r²SCAN gives B₇As₂Sb₅ [R3m] a theoretical band-gap energy of 0.81 eV.
optB88-vdW predicts that CaLaRu2Sn2 [P4mm] has a DOS within ~0.2 eV of E_F of 0.643 states/eV per atom.